## In3Al2GaSe6, sheet
DFT-r2SCAN results
calculated electronic band gap: 2.1 eV

## Li2TaVO6 [R-3], on the lattice of Li2TaAsO6
r2SCANh results
calculated electronic band gap: 2.4 eV

## AlBiO2Te [I4mm, No. 107]
DFT-r2SCAN results
calculated electronic band gap: 0.3 eV

## Cu2Sc2S3Se [C2, No. 5], -2% uniaxial deformation along [100]
PBE0 results
calculated electronic band gap: 2.9 eV

## WAg [R-3m, No. 166]
SCAN results
calculated electronic band gap: 0.0 eV

## Sn5GeSi4 [Imm2, No. 44], ε_biax = -2% in the (001) plane
HSE06@PBE results
calculated electronic band gap: 0.7 eV

## WRuS4 [P2_1/c, No. 14], under 5 GPa pressure
DFT-HSE06 results
calculated electronic band gap: 0.0 eV

## La2TiBiO6 [P4/mmm, No. 123]
revPBE results
calculated electronic band gap: 0.0 eV

## ZB indium monoarsenide, uniaxial strain ∥ [111]: +2%, transverse dimensions constant
HSEsol results
calculated electronic band gap: 0.2 eV
lab value: unstrained InAs (F-43m): band gap 0.35 eV (298 K)

## titanium(IV) oxide, nanosheet
DFT-PBE results
calculated electronic band gap: 2.9 eV

## rock-salt sodium hydride
DFT-HSE06 results
calculated electronic band gap: 4.8 eV

## cubic perovskite lead(II) zirconate, Pm-3m starting model
DFT-PBEsol results
calculated electronic band gap: 2.3 eV